DFT results

C1 La1 N2 O2 U1 (Cm, #8); r²SCAN shifted to the HSE06 gap; refractive index nb at 589 nm: 1.34; n(589 nm) at 15° from the a axis: 1.49; n(589 nm) at 17° from c: 2.84
BaYF5 (C2/c); r²SCAN shifted to the HSE06 gap; n(589 nm) at 38° from the a axis: 1.54; n(589 nm) at 41° from c: 1.55; refractive index nb at 589 nm: 1.55
Na1 Np1 O6 Ti1 (P-31c, #163); r²SCAN shifted to the HSE06 gap + SOC; refractive index perpendicular to the c axis at 589 nm: 2.38; real part of the refractive index for E ∥ c at 589 nm: 2.00
Ag1 Au1 Cl6 K2 (C2/m, #12); r²SCAN+rVV10 shifted to the HSE06 gap; refractive index nb at 589 nm: 0.63; n(589 nm) at 4° from the a axis: 1.70; refractive index at 589 nm for light polarized nearly perpendicular to the ab plane: 2.11
melilite-type SrGdAl3O7 (Cmm2, #35); r²SCAN shifted to the HSE06 gap; n (E ∥ a, λ = 589 nm): 1.74; refractive index nb at 589 nm: 1.72; real part of the refractive index for E ∥ c at 589 nm: 1.72
C2H3AgN6O2 (P2_1/c, #14); r²SCAN+rVV10 shifted to the HSE06 gap; real part of the refractive index for E ∥ c at 589 nm: 1.64; refractive index along a* (λ = 589 nm): 2.00; refractive index nb at 589 nm: 2.15
VAt2 (P-3m1); r²SCAN+rVV10 shifted to the HSE06 gap; refractive index perpendicular to the c axis at 589 nm: 2.40; real part of the refractive index for E ∥ c at 589 nm: 2.29
Bi1 O12 Tl2 U3 (R-3m, #166); r²SCAN shifted to the HSE06 gap; refractive index perpendicular to the c axis at 589 nm: 2.44; real part of the refractive index for E ∥ c at 589 nm: 4.00